Calculated properties

r²SCAN+U+rVV10 run on monoclinic VTl4Br7 [C2/m] finished: mean spins with what they induce (V) = 2 μB
r²SCAN run on trigonal Cr2CdK3Cl9 [P-3m1] finished: mean spins with what they induce (Cr) = 3.99 μB
r²SCAN run on cubic PdSbF6 [Fm-3m] finished: mean spins with what they induce (Pd) = 1.04 μB
r²SCAN+U+rVV10 run on TlPbVBr6 [P312] finished: mean spins with what they induce (V) = 2 μB
r²SCAN run on tetragonal CoLiCsSe2 [I-4m2] finished: mean spins with what they induce (Co) = 2.8 μB
r²SCAN+U run on rhombohedral VNaK2F6 [R-3m] finished: mean spins with what they induce (V) = 2 μB
r²SCAN run on cubic IrInBa2O6 [Fm-3m] finished: mean spins with what they induce (Ir) = 1.98 μB
r²SCAN run on orthorhombic In2ZrSc5 [Pbam] finished: mean spins with what they induce (Zr) = 1.08 μB
r²SCAN run on cubic RuMgBa2O6 [Fm-3m] finished: mean spins with what they induce (Ru) = 1.98 μB
r²SCAN run on tetragonal FeLaCaO4 [I4mm] finished: mean spins with what they induce (Fe) = 4.69 μB
r²SCAN run on orthorhombic MoThB4 [Cmmm] finished: mean spins with what they induce (Mo) = 0.34 μB
r²SCAN run on Co2IrO6 [P42/mnm] finished: mean spins with what they induce (Co) = 0.18 μB, mean spins with what they induce (Ir) = 0.62 μB